Computed values

r2SCAN gives amorphous Se0.44As0.25S0.24Te0.07 (remark: a learned potential made the glass) an ε_s of 10.0.